Relaxed structures from a DFT study of P on Sb's site at the Sb core of the 90° Shockley partial in GaSb (F-43m)

They can include metastable forms and reference structures, such as a clean host or a free molecule. Learned potentials proposed many of the starting structures, and made any amorphous part.

The defect in the dipole's cell (Ga288PSb287, charge +2), relaxed in r2SCAN:
576
Lattice="21.2393 -21.3152 0.0118 23.7565 21.3152 -0.032 0 0 17.3492" pbc="T T T"
Sb 22.117 -18.203 0.014
Ga 24.596 -17.304 0.014
Sb 16.969 -14.635 0.011
Sb 24.485 -14.645 0.009
Ga 19.478 -13.747 0.013
Ga 26.954 -13.71 0.003
Sb 11.88 -11.097 0.021
Sb 19.44 -11.084 0.009
Sb 26.924 -11.065 0
Ga 21.948 -10.204 0.005
Sb 21.982 -7.542 0.006
Sb 29.446 -7.539 -0.007
Ga 24.489 -6.654 0.001
Ga 31.943 -6.661 0.012
Ga 9.308 -6.623 0.018
Ga 16.981 -6.646 0
Sb 9.216 -3.954 0.019
Sb 24.61 -3.991 0.001
Sb 32.019 -3.996 0.011
Ga 4.149 -3.104 0.019
Ga 19.655 -3.107 0
Ga 27.12 -3.096 -0.007
Sb 20.013 -0.458 0
Ga 1.219 0.452 0.033
Sb 22.86 3.106 -0.005
Sb 38.358 3.066 0.003
Sb 15.522 3.231 0
Ga 25.383 4.011 -0.007
Ga 40.85 4.023 -0.01
Ga 18 4.056 -0.001
Sb 33.099 6.599 0.026
Sb 18.07 6.691 0.006
Sb 25.505 6.67 -0.003
Ga 28.027 7.547 0
Ga 35.625 7.523 -0.007
Ga 20.555 7.565 -0.004
Sb 13.122 10.181 -0.016
Sb 20.577 10.213 0.002
Sb 28.067 10.212 -0.002
Ga 15.607 11.046 0.025
Ga 23.065 11.108 -0.008
Ga 30.586 11.092 0.013
Sb 23.024 13.766 -0.01
Sb 30.559 13.766 -0.003
Ga 18.054 14.571 -0.011
Ga 25.519 14.655 -0.011
Sb 25.406 17.316 -0.018
Ga 20.397 18.178 -0.012
Sb 3.762 -0.446 0.098
Ga 8.594 0.433 0.082
Ga 33.08 3.907 0.076
Sb 15.58 13.684 0.068
Ga 34.501 -3.057 0.232
Ga 14.952 0.67 0.332
P 35.05 -0.718 0.7
Ga 12.66 0.659 1.338
Sb 37.471 -0.657 1.855
Sb 13.23 -3.86 2.006
Sb 11.877 3.15 2.026
Sb 30.624 -11.097 2.145
Ga 13.174 -6.552 2.096
Ga 15.858 -3.046 2.142
Sb 31.162 -0.52 2.076
Sb 23.734 -0.441 2.149
Ga 26.285 0.461 2.088
Ga 42.502 0.474 2.141
Sb 26.641 3.108 2.149
Ga 7.032 4.057 2.122
Ga 14.292 4.142 2.133
Ga 9.416 7.588 2.101
Ga 24.121 18.193 2.149
Sb 18.385 -18.19 2.18
Ga 20.876 -17.29 2.184
Sb 20.745 -14.637 2.177
Sb 28.184 -14.619 2.153
Ga 15.653 -13.793 2.179
Ga 23.239 -13.753 2.174
Sb 15.649 -11.105 2.171
Sb 23.197 -11.096 2.17
Ga 33.124 -10.285 2.158
Ga 10.623 -10.166 2.194
Ga 18.171 -10.206 2.18
Ga 25.687 -10.201 2.171
Sb 33.107 -7.657 2.161
Sb 10.636 -7.466 2.182
Sb 18.211 -7.532 2.186
Sb 25.715 -7.549 2.167
Ga 20.738 -6.656 2.177
Ga 28.21 -6.673 2.159
Sb 5.455 -3.969 2.196
Sb 20.867 -3.99 2.183
Sb 28.306 -4.018 2.157
Ga 37.973 -3.257 2.152
Ga 30.802 -3.166 2.176
Ga 23.394 -3.092 2.167
Ga 7.966 -3.025 2.23
Sb 16.411 -0.428 2.243
Ga 18.904 0.449 2.201
Ga 5.074 0.458 2.249
Sb 4.592 3.104 2.172
Sb 19.154 3.106 2.171
Ga 36.934 3.864 2.153
Ga 21.65 4.001 2.167
Ga 29.212 3.967 2.153
Sb 29.299 6.641 2.16
Sb 36.884 6.57 2.152
Sb 21.768 6.659 2.167
Sb 14.351 6.754 2.171
Ga 31.844 7.497 2.206
Ga 16.848 7.56 2.175
Ga 24.266 7.561 2.165
Sb 16.852 10.195 2.19
Sb 24.308 10.223 2.165
Sb 31.871 10.194 2.18
Ga 19.332 11.084 2.171
Ga 26.814 11.113 2.165
Sb 19.29 13.733 2.171
Sb 26.789 13.779 2.161
Ga 21.766 14.633 2.161
Ga 29.3 14.678 2.169
Sb 21.65 17.289 2.152
Sb 23.766 20.854 2.159
Ga 35.574 -6.795 2.26
Sb 34.32 2.945 2.256
Sb 35.534 -4.158 2.37
Sb 7.664 -0.361 2.414
Ga 33.68 0.324 2.391
Sb 12.669 -0.378 3.872
Ga 12.075 -2.977 4.227
Sb 41.193 -0.466 4.229
Ga 29.929 0.439 4.203
Ga 38.597 0.445 4.173
Ga 10.676 4.102 4.226
Sb 16.963 -14.652 4.342
Sb 24.474 -14.652 4.344
Ga 19.474 -13.76 4.344
Ga 26.955 -13.766 4.337
Sb 19.443 -11.097 4.342
Sb 26.902 -11.119 4.335
Ga 29.386 -10.252 4.321
Ga 14.391 -10.161 4.33
Ga 21.951 -10.213 4.339
Sb 21.99 -7.552 4.337
Sb 29.38 -7.619 4.328
Sb 14.411 -7.466 4.304
Ga 31.88 -6.848 4.333
Ga 24.492 -6.654 4.333
Sb 31.888 -4.232 4.327
Sb 39.2 -4.053 4.347
Sb 24.617 -3.995 4.328
Ga 19.622 -3.083 4.348
Ga 27.124 -3.103 4.322
Sb 27.426 -0.451 4.281
Ga 1.24 0.461 4.33
Sb 15.442 3.103 4.279
Sb 22.875 3.107 4.332
Sb 30.448 3.057 4.342
Sb 38.307 3.093 4.311
Sb 8.202 3.225 4.324
Ga 17.928 3.985 4.333
Ga 25.402 4.006 4.32
Ga 40.834 4.002 4.306
Sb 18.038 6.641 4.343
Sb 10.652 6.733 4.256
Sb 25.52 6.672 4.327
Ga 20.529 7.532 4.333
Ga 35.628 7.501 4.332
Ga 13.128 7.599 4.336
Ga 28.044 7.559 4.325
Sb 13.115 10.224 4.34
Sb 20.562 10.186 4.334
Sb 28.092 10.233 4.328
Ga 23.05 11.092 4.334
Ga 30.616 11.138 4.338
Sb 23.013 13.751 4.331
Sb 30.623 13.829 4.33
Ga 18.044 14.609 4.338
Ga 25.506 14.64 4.327
Sb 25.384 17.3 4.32
Ga 20.4 18.203 4.308
Sb 22.123 -18.201 4.352
Ga 24.601 -17.302 4.352
Sb 11.881 -11.112 4.354
Ga 16.956 -6.608 4.352
Ga 9.39 -6.503 4.359
Sb 17.049 -3.934 4.362
Sb 9.412 -3.79 4.36
Ga 4.118 -3.119 4.354
Sb 3.75 -0.458 4.355
Sb 19.994 -0.435 4.421
Ga 15.154 0.431 4.392
Ga 22.546 0.455 4.356
Ga 33.079 3.842 4.438
Sb 33.104 6.553 4.389
Ga 15.614 11.046 4.361
Sb 15.59 13.678 4.396
Ga 34.297 -3.286 4.555
Ga 8.78 0.656 4.683
Sb 33.846 -0.686 4.981
Ga 11.065 0.644 5.692
Sb 31.202 -0.666 6.232
Sb 37.666 -0.507 6.433
Ga 42.465 0.457 6.413
Sb 11.824 3.134 6.374
Ga 9.425 7.573 6.444
Sb 18.352 -18.202 6.513
Ga 20.852 -17.306 6.518
Sb 20.732 -14.648 6.517
Sb 28.181 -14.612 6.522
Ga 23.229 -13.766 6.515
Ga 15.699 -13.744 6.51
Sb 15.671 -11.072 6.495
Sb 23.186 -11.107 6.512
Sb 30.627 -11.104 6.487
Ga 33.115 -10.254 6.522
Ga 10.625 -10.174 6.522
Ga 18.191 -10.196 6.508
Ga 25.676 -10.217 6.501
Sb 25.698 -7.565 6.504
Sb 33.106 -7.627 6.53
Sb 10.635 -7.476 6.523
Sb 18.23 -7.531 6.502
Ga 20.753 -6.655 6.504
Ga 28.193 -6.706 6.499
Ga 13.169 -6.556 6.493
Sb 28.264 -4.06 6.499
Sb 5.429 -4.002 6.513
Sb 20.884 -3.995 6.5
Sb 13.218 -3.862 6.48
Ga 30.756 -3.261 6.472
Ga 37.957 -3.171 6.51
Ga 23.412 -3.097 6.499
Ga 7.928 -3.05 6.509
Sb 23.775 -0.45 6.506
Ga 26.293 0.473 6.476
Sb 4.59 3.117 6.512
Sb 19.13 3.096 6.507
Sb 26.631 3.119 6.496
Ga 14.308 4.004 6.463
Ga 21.641 3.988 6.495
Ga 29.183 3.997 6.487
Ga 37.031 3.982 6.523
Ga 7.043 4.067 6.52
Sb 14.329 6.655 6.486
Sb 21.762 6.651 6.502
Sb 29.289 6.661 6.5
Sb 36.947 6.652 6.5
Ga 16.816 7.531 6.508
Ga 24.266 7.546 6.496
Ga 31.831 7.519 6.528
Sb 16.838 10.176 6.529
Sb 24.304 10.209 6.5
Sb 31.867 10.207 6.51
Ga 19.323 11.063 6.499
Ga 26.811 11.095 6.497
Sb 19.291 13.713 6.493
Sb 26.778 13.76 6.494
Ga 21.759 14.644 6.494
Ga 29.287 14.649 6.494
Sb 21.645 17.305 6.484
Ga 24.121 18.206 6.485
Sb 23.78 20.869 6.459
Ga 35.594 -6.803 6.584
Ga 15.812 -3.008 6.553
Sb 7.331 -0.433 6.616
Ga 4.85 0.455 6.56
Ga 18.679 0.453 6.579
Sb 34.517 3.044 6.636
Sb 35.563 -4.176 6.662
Sb 16.076 -0.348 6.735
Ga 35.233 0.47 6.925
Sb 11.062 -0.413 8.208
Ga 30.176 0.443 8.532
Sb 14.445 -7.514 8.64
Ga 11.72 -3.008 8.554
Sb 27.578 -0.457 8.587
Sb 41.379 -0.468 8.628
Ga 38.9 0.44 8.553
Ga 22.536 0.457 8.648
Sb 30.482 3.088 8.633
Ga 10.691 4.083 8.559
Sb 10.643 6.711 8.611
Sb 22.111 -18.205 8.689
Ga 24.591 -17.308 8.689
Sb 24.479 -14.65 8.684
Sb 16.968 -14.636 8.686
Ga 19.477 -13.747 8.688
Ga 26.948 -13.718 8.677
Sb 11.882 -11.098 8.696
Sb 19.44 -11.084 8.684
Sb 26.914 -11.075 8.675
Ga 14.404 -10.194 8.668
Ga 21.949 -10.204 8.68
Ga 29.408 -10.21 8.656
Sb 29.424 -7.564 8.669
Sb 21.984 -7.541 8.68
Ga 24.492 -6.653 8.675
Ga 31.915 -6.702 8.69
Ga 9.308 -6.625 8.692
Ga 16.982 -6.645 8.674
Sb 31.963 -4.052 8.69
Sb 39.202 -4.103 8.654
Sb 9.215 -3.956 8.694
Sb 17.107 -3.982 8.668
Sb 24.618 -3.991 8.674
Ga 4.146 -3.104 8.693
Ga 19.658 -3.106 8.673
Ga 27.131 -3.096 8.666
Sb 20.019 -0.457 8.67
Ga 1.209 0.45 8.708
Sb 8.265 3.11 8.66
Sb 22.865 3.106 8.668
Sb 38.345 3.064 8.679
Sb 15.522 3.233 8.674
Ga 33.079 3.903 8.748
Ga 25.39 4.008 8.664
Ga 40.84 4.02 8.665
Ga 17.998 4.061 8.673
Sb 33.104 6.596 8.699
Sb 18.066 6.697 8.68
Sb 25.508 6.667 8.67
Ga 28.032 7.543 8.672
Ga 35.63 7.521 8.668
Ga 13.131 7.553 8.651
Ga 20.553 7.568 8.669
Sb 13.121 10.181 8.659
Sb 20.574 10.217 8.673
Sb 28.069 10.209 8.671
Ga 15.608 11.045 8.702
Ga 23.063 11.11 8.666
Ga 30.591 11.082 8.685
Sb 15.579 13.682 8.746
Sb 23.02 13.769 8.664
Sb 30.561 13.758 8.67
Ga 18.052 14.571 8.659
Ga 25.515 14.656 8.662
Sb 25.402 17.318 8.656
Ga 20.397 18.181 8.659
Sb 3.755 -0.447 8.772
Ga 8.592 0.432 8.758
Ga 34.461 -3.262 8.875
Ga 14.951 0.671 9.006
Sb 34.974 -0.682 9.368
Ga 12.66 0.659 10.013
Sb 37.614 -0.663 10.585
Sb 13.23 -3.861 10.68
Sb 11.877 3.151 10.701
Sb 28.183 -14.62 10.828
Ga 23.237 -13.755 10.849
Sb 15.649 -11.105 10.847
Sb 23.195 -11.097 10.845
Sb 30.623 -11.1 10.82
Ga 33.124 -10.286 10.835
Ga 25.685 -10.203 10.846
Sb 33.11 -7.66 10.841
Sb 25.713 -7.549 10.844
Ga 28.207 -6.674 10.836
Ga 13.174 -6.553 10.771
Sb 28.305 -4.017 10.838
Ga 37.995 -3.276 10.841
Ga 23.397 -3.093 10.839
Ga 15.858 -3.046 10.815
Sb 31.123 -0.503 10.801
Sb 23.736 -0.442 10.817
Ga 26.289 0.459 10.754
Ga 42.492 0.471 10.826
Sb 4.59 3.103 10.847
Sb 19.154 3.107 10.843
Sb 26.645 3.106 10.823
Ga 36.933 3.861 10.844
Ga 21.652 4.001 10.838
Ga 29.216 3.966 10.831
Ga 7.031 4.055 10.797
Ga 14.292 4.143 10.807
Sb 29.301 6.64 10.835
Sb 36.884 6.569 10.832
Sb 21.768 6.66 10.839
Sb 14.35 6.755 10.846
Ga 9.415 7.586 10.776
Ga 24.267 7.56 10.837
Sb 24.307 10.223 10.838
Ga 19.331 11.084 10.845
Ga 26.814 11.113 10.837
Sb 19.288 13.732 10.843
Sb 26.788 13.779 10.834
Ga 21.763 14.636 10.836
Ga 29.299 14.675 10.84
Sb 21.647 17.292 10.827
Ga 24.118 18.194 10.825
Sb 23.759 20.854 10.839
Sb 18.377 -18.192 10.856
Ga 20.87 -17.293 10.859
Sb 20.743 -14.639 10.853
Ga 15.653 -13.794 10.855
Ga 10.624 -10.168 10.869
Ga 18.172 -10.206 10.855
Sb 10.636 -7.468 10.856
Sb 18.212 -7.532 10.86
Ga 20.739 -6.656 10.851
Sb 5.453 -3.97 10.87
Sb 20.869 -3.99 10.856
Ga 30.8 -3.16 10.867
Ga 7.964 -3.026 10.904
Sb 16.413 -0.428 10.915
Ga 18.907 0.449 10.87
Ga 5.067 0.456 10.925
Ga 31.849 7.487 10.887
Ga 16.846 7.565 10.853
Sb 16.849 10.201 10.872
Sb 31.874 10.188 10.857
Ga 35.584 -6.811 10.956
Sb 34.295 3.004 10.977
Sb 35.55 -4.181 11.067
Sb 7.659 -0.362 11.089
Ga 33.57 0.438 11.32
Sb 12.671 -0.378 12.546
Ga 12.075 -2.977 12.9
Sb 41.191 -0.465 12.93
Ga 29.866 0.451 12.902
Ga 38.604 0.452 12.881
Ga 10.676 4.103 12.901
Sb 10.652 6.734 12.932
Sb 22.121 -18.202 13.026
Ga 24.6 -17.303 13.027
Sb 16.963 -14.652 13.019
Sb 24.474 -14.653 13.018
Ga 19.473 -13.76 13.02
Ga 26.955 -13.767 13.012
Sb 11.881 -11.112 13.031
Sb 19.442 -11.098 13.017
Sb 26.902 -11.119 13.01
Ga 29.386 -10.253 12.995
Ga 14.391 -10.162 13.006
Ga 21.95 -10.214 13.014
Sb 21.987 -7.553 13.013
Sb 29.379 -7.62 13.004
Sb 14.41 -7.467 12.978
Ga 31.879 -6.847 13.01
Ga 24.489 -6.656 13.01
Ga 16.956 -6.609 13.026
Ga 9.39 -6.503 13.032
Sb 31.882 -4.231 13.013
Sb 39.213 -4.077 13.032
Sb 24.611 -3.998 13.006
Sb 17.049 -3.934 13.035
Sb 9.411 -3.79 13.033
Ga 4.116 -3.119 13.028
Ga 19.622 -3.084 13.02
Ga 27.116 -3.108 13.002
Sb 3.745 -0.458 13.032
Sb 27.382 -0.453 12.97
Ga 1.233 0.459 13.012
Ga 22.545 0.455 13.026
Sb 15.443 3.102 12.953
Sb 22.875 3.107 13.004
Sb 30.438 3.06 13.031
Sb 38.308 3.096 13.002
Sb 8.202 3.225 12.999
Ga 17.929 3.985 13.006
Ga 25.401 4.006 12.994
Ga 40.834 4.003 12.986
Sb 18.039 6.64 13.017
Sb 25.52 6.672 13
Ga 20.53 7.531 13.007
Ga 35.626 7.5 13.013
Ga 13.128 7.598 13.013
Ga 28.044 7.559 12.999
Sb 13.115 10.223 13.017
Sb 20.563 10.186 13.008
Sb 28.091 10.234 13.001
Ga 23.051 11.091 13.008
Ga 30.615 11.139 13.012
Sb 23.012 13.751 13.005
Sb 30.623 13.83 13.003
Ga 18.051 14.592 13.021
Ga 25.505 14.641 13.001
Sb 25.382 17.3 12.995
Ga 20.402 18.201 12.99
Sb 19.993 -0.435 13.092
Ga 15.157 0.43 13.065
Sb 33.099 6.565 13.093
Ga 15.614 11.047 13.05
Sb 15.591 13.68 13.099
Ga 34.287 -3.275 13.238
Ga 33.07 3.857 13.172
Ga 8.78 0.656 13.355
Sb 33.804 -0.691 13.807
Ga 11.066 0.643 14.365
Sb 31.13 -0.669 14.926
Sb 11.824 3.134 15.049
Sb 37.638 -0.525 15.126
Ga 42.458 0.452 15.106
Ga 14.309 4.002 15.138
Ga 9.427 7.577 15.12
Sb 23.775 20.868 15.146
Sb 18.356 -18.205 15.19
Ga 20.854 -17.307 15.193
Sb 20.732 -14.649 15.193
Sb 28.183 -14.61 15.197
Ga 15.691 -13.753 15.187
Ga 23.229 -13.766 15.19
Sb 15.667 -11.079 15.17
Sb 23.185 -11.108 15.187
Sb 30.63 -11.099 15.163
Ga 10.623 -10.17 15.198
Ga 18.187 -10.2 15.183
Ga 25.675 -10.219 15.177
Ga 33.119 -10.248 15.198
Sb 25.695 -7.568 15.181
Sb 33.111 -7.619 15.205
Sb 10.635 -7.473 15.197
Sb 18.226 -7.535 15.177
Ga 20.749 -6.657 15.179
Ga 28.189 -6.71 15.176
Ga 13.169 -6.555 15.167
Sb 28.253 -4.067 15.179
Sb 5.43 -4.001 15.186
Sb 20.878 -3.997 15.175
Sb 13.218 -3.861 15.154
Ga 30.741 -3.269 15.162
Ga 37.969 -3.18 15.183
Ga 23.404 -3.099 15.176
Ga 7.929 -3.05 15.183
Ga 15.812 -3.008 15.227
Sb 23.754 -0.45 15.186
Ga 4.853 0.456 15.233
Ga 26.261 0.478 15.164
Sb 4.591 3.118 15.186
Sb 19.13 3.094 15.18
Sb 26.621 3.122 15.175
Ga 21.641 3.987 15.169
Ga 29.173 4.002 15.171
Ga 37.018 3.964 15.211
Ga 7.044 4.069 15.195
Sb 21.762 6.65 15.176
Sb 36.937 6.638 15.179
Sb 14.33 6.653 15.161
Sb 29.284 6.667 15.178
Ga 16.818 7.525 15.185
Ga 24.265 7.546 15.169
Ga 31.822 7.537 15.216
Sb 16.842 10.168 15.208
Sb 24.305 10.208 15.173
Sb 31.863 10.22 15.19
Ga 19.327 11.057 15.178
Ga 26.811 11.095 15.171
Sb 19.296 13.705 15.175
Sb 26.778 13.76 15.168
Ga 21.762 14.642 15.171
Ga 29.287 14.65 15.167
Sb 21.649 17.303 15.163
Ga 24.123 18.206 15.164
Ga 35.586 -6.762 15.277
Sb 7.333 -0.432 15.29
Ga 18.68 0.451 15.253
Sb 35.553 -4.119 15.372
Sb 16.078 -0.348 15.409
Sb 34.523 2.972 15.364
Ga 35.213 0.366 15.827
Sb 11.063 -0.413 16.88
Ga 11.721 -3.008 17.228
Ga 30.139 0.444 17.206
Ga 38.863 0.436 17.232
Ga 10.691 4.083 17.233
Ga 14.402 -10.194 17.343
Ga 29.42 -10.19 17.33
Sb 14.444 -7.514 17.314
Sb 39.202 -4.104 17.333
Sb 17.105 -3.982 17.344
Sb 27.552 -0.455 17.266
Sb 41.351 -0.474 17.32
Ga 22.527 0.458 17.332
Sb 8.266 3.111 17.335
Sb 30.478 3.087 17.31
Sb 10.644 6.712 17.286
Ga 13.132 7.552 17.325
